DFT results

Task: estimate the transition-state theory on rev-vdW-DF2//r2SCAN+rVV10 result for the reaction [C2F3O2]* + MoCl5 → Cl* + [C2F3O2]MoCl4 at a full inhibitor layer of CF3COOH (bound by CF3COOH + OH* → C2O2F3* + H2O; 3.4 per nm²) on a-SiO2 (4.1 OH/nm²) (lateral cell area 1.45 nm², under 10 Pa of gas) (remark: not checked against measurements; one patch of a glass that a learned potential made; the slab has a lower form; with estimated vibrations).
Answer: Arrhenius activation energy of the reaction from the adsorbed state (400 °C) 1.82 eV, log10 of the rate constant of the reaction from the adsorbed state in s⁻¹ (400 °C) -0.4, log10 of the reverse rate constant in s⁻¹ (400 °C) 4.1 and log10 of the reaction probability per collision (400 °C) -14.8